Simulation summary

Crystal & Case & Theory & Remark & Result \\
\hline
α-cristobalite SiO$_2$(101) with a single-silanol density of 4.9 nm⁻² & band of the C-H stretch of CH2 bonded to two C (the lower in wavenumber of 2 such; one mode per cell) at the reacting site after the step Ru(chd)(CO)3 → Ru(chd)(CO)2* + CO (chd = 1,3-cyclohexadiene), simulation cell of 1.6 nm² & PBEsol & the product may have lower forms & mean length of the stretching bonds 1.108 Å \\
sphalerite-type GaN with Zn and Sn occupying 4.17% and 4.17% of the cation sublattice, respectively & fully relaxed, single Ga$_{44}$Zn$_2$Sn$_2$N$_{48}$ SQS & HSE06 on r²SCAN+rVV10 geometries & not checked against measurements & energy relative to the wurtzite phase 26.3 meV per formula unit \\
Ru(0001), with a quarter layer of O in hcp hollows (2×2) & band of the antisymmetric Hf-N stretch of N bonded to two C and Hf (mixed with the skeletal bend at N bonded to two C and Hf; rock of CH3 bonded to N; one mode per cell) at the reacting site after the step Hf(NMe2)4 → Hf(NMe2)3* + NMe2*, 1.0 nm² cell & PBEsol & such values missed their lab check in r2SCAN+rVV10; the product may have lower forms & harmonic wavenumber 511 cm-1 \\
the reaction 6 MoF5(g) → Mo(s) + 5 MoF6(g) & - & ωB97M(2) with measured sublimation enthalpies & the same calculation in ωB97M-V missed its lab check & reaction enthalpy at 298 K -1.54 eV \\
tantalum-doped R3m InGaZnO$_4$ with a dopant concentration of 1.4×10²¹ cm⁻³ (11.1% of the zinc sites) & crystalline, separate Ga and Zn layers, periodic dopants (q = 0, site sym. m), undoped r2SCAN cell, w/o SOC & r2SCAN & the same calculation in HSE06 missed its lab check; another form is close in energy, and other methods may prefer it & computed change in the band gap on doping (between the host-like band edges) 0.118 eV \\
Ni-doped Σ7(111) twist grain boundary in fcc Cu & substitutional at the most open Cu site, one solute per 1.16 nm² & r2SCAN & this method missed its lab check & segregation energy from a substitutional site in bulk Cu (negative if bound) 0.11 eV \\
F at the grain boundary of a Σ5 (001) twist bicrystal of fcc Ir & solute in place of Ir, solute density per area 1.35 nm⁻² & PBEsol with spin–orbit coupling + Landauer transport & the same calculation in r2SCAN missed its lab check on pure metals' clean boundaries; may not be converged & specific resistance added to the clean boundary's 0.048 fΩ m²; specific resistance 0.660 fΩ m²; mean electron reflection probability 55.9 %; Landauer conductance per area 0.8476 ×10¹⁵ S/m² \\
amorphous In-Ga-O with In:Ga = 1:2 & O atom (bonded to 1 In and 2 Ga; 3.88 Å from the defect) (the lower in coupling of 2 such) at an O vacancy holding two H (charge +2; as one H on metal and a hydroxyl; the missing O was bonded to 2 Ga; nearest metals Ga at 1.8 Å, Ga at 2.0 Å, Ga at 2.7 Å, In at 3.3 Å and In at 3.5 Å) & LAK on r²SCAN geometries & such values missed their lab check; a learned potential made the glass & quadrupole coupling C_Q of ¹⁷O 4.65 MHz \\